potassium lithium titanium arsenide (K2LiTiAs2) (Ibam), T/K = 300 by r2SCAN+rVV10 => median free path (heat carriers) 24 nm, median speed (heat carriers) 2.2 km/s, median lifetime (heat carriers) 10 ps
lanthanum arsenide (LaAs2) (P2_1/c), free holes by r2SCAN + SOC (remark: The undoped crystal's own electrons and holes change the coefficient by 10 μV/K or more up to 10¹⁸ per cm³ at 300 K, up to 10¹⁹ at 600 K and up to 10²⁰ at 900 K, and the second set's often at heavier doping and lower temperature too. Those values, of which some even have their sign reversed, hang on the gap, and on giving electrons and holes the same relaxation time. r2SCAN usually makes a gap too narrow. HSE06 gives these bands a gap of 0.37 eV) => Seebeck coefficient at 300 K (doping 1e+18 per cm³) 466 μV/K, Seebeck coefficient at 300 K (doping 1e+19 per cm³) 284 μV/K, Seebeck coefficient at 300 K (doping 1e+20 per cm³) 116 μV/K, Seebeck coefficient at 300 K (doping 1e+21 per cm³) 47 μV/K
strontium indium aluminum telluride (SrInAlTe4) (P4/nbm) by r2SCAN+rVV10 => computed band gap 1.12 eV
iron palladium platinum oxide (FePdPt2O6) (Cmmm), T/K = 300 by r2SCAN+U => cubic forces at classical thermal displacements percent of harmonic 12, four phonon percent of heat carrying phonons scattering 6, tunnelling percent of conductivity 0.00
YNb3S6 (P63/mcm), holes by r2SCAN + SOC (remark: The undoped crystal's own electrons and holes change the coefficient by 10 μV/K or more up to 10¹⁸ per cm³ at 600 K and up to 10¹⁹ at 900 K, and the second set's often at heavier doping and lower temperature too. Those values hang on the gap, and on giving electrons and holes the same relaxation time. r2SCAN usually makes a gap too narrow. HSE06 gives these bands a gap of 0.85 eV) => highest power factor over relaxation time (with a coefficient of at least 100 microvolt per K, 300 K) 2.9 ×10¹⁰ W/(m K² s), highest power factor over relaxation time (with a coefficient of at least 100 microvolt per K, 600 K) 12 ×10¹⁰ W/(m K² s)
MgGaON (Pca2_1) by r2SCAN (remark: signs depend on the cell's orientation) => second-harmonic coefficient (d33) -0.57 pm/V, second-harmonic coefficient (d32) -0.28 pm/V, second-harmonic coefficient (d31) -0.23 pm/V
ordered W0.5Mo0.5O3 (R3m) by r2SCAN => percent change of axes for 1 percent of volume (a) 0.32, percent change of axes for 1 percent of volume (c) 0.37
LuHCl (R-3m) by r2SCAN => resistivity at 300 K 94.0 μΩ cm